crystal & space group & theory & energy of mixing ΔE_mix (reference states: BeS and BeSe, both in space group P42/mnm) [meV atom⁻¹] \\
\hline
Be₄SeS₃ & Amm2 & TM & 10.72 \\